Within PBEsol, CuAu-ordered In₀.₅Ga₀.₅P is found to have a bulk modulus of 75 GPa.
Within TPSS, ordered Nb₀.₅Ta₀.₅Al₅ (#148) (remark: doubtful: it includes the strain energy of another functional's geometry) is found to have an E_form of -0.22 eV/atom.